BaSr5Se3Te3 in Cm
functional: r²SCAN
remark: doubtful
CBM effective mass: 0.38 m₀

La3YTe4F4 in P2/m
functional: PBEsol
CBM effective mass: 0.45 m₀

BeZn3TeS3 in R3m
functional: r²SCAN
CBM effective mass: 0.27 m₀

ordered Ba2Si0.5Ge0.5S2Se2 in Pm
functional: BEEF-vdW
CBM effective mass: 0.64 m₀

MgBeGe2P4 in I-4
functional: PBEsol+D3(BJ)
CBM effective mass: 0.24 m₀

NaMgVO4 in Cmcm
functional: LDA+U
remark: doubtful
CBM effective mass: 5.96 m₀

SrCdO2 in R-3m
functional: LDA
CBM effective mass: 0.27 m₀

Cd2Si2PSb2As in C2
functional: r²SCAN+SOC
CBM effective mass: 0.09 m₀

KNaAsH in P3m1
functional: AK13
CBM effective mass: 0.70 m₀

Mo3TeS2Se3 in Cm
functional: GFN1-xTB (tight binding)
remark: doubtful: it relaxed to a cell whose proportions differ from the given one's by over 8%
CBM effective mass: 0.92 m₀

BaSrCdTeO6 in Cm
functional: BLYP
CBM effective mass: 0.38 m₀

Ra2SeF2 in I4/mmm
functional: r²SCAN+SOC
CBM effective mass: 0.27 m₀

HgIn2TeSe3 in Cm
functional: mBEEF
CBM effective mass: 0.12 m₀

ordered PbS0.25Se0.25Te0.5 in R3m
functional: AM05
CBM effective mass: 0.72 m₀

ordered CaHg0.5Zn0.5Te2 in R3m
functional: HSE06
CBM effective mass: 0.13 m₀

CaAlGa3O7 in P1
functional: LDA
CBM effective mass: 0.37 m₀

SrGe2Br5Cl in Cm
functional: SCAN+rVV10
CBM effective mass: 0.66 m₀

YAlPAs in R3m
functional: r²SCAN
CBM effective mass: 1.46 m₀

SnPbTi2O6 in I4mm
functional: r²SCAN+rVV10
remark: doubtful
CBM effective mass: 1.04 m₀

Na2PtS2 in Immm
functional: r²SCAN+SOC
remark: doubtful
CBM effective mass: 0.45 m₀

PbCd2Te3 in Imm2
functional: LDA
CBM effective mass: 0.25 m₀

Sr2Ca2Zn2Bi3As in Cm
functional: HISS
CBM effective mass: 0.09 m₀

PbZn3S2Se2 in Pm
functional: r²SCAN
CBM effective mass: 0.50 m₀

ordered In0.4Al0.6P in I-4m2
functional: PBEsol
remark: doubtful
CBM effective mass: 0.33 m₀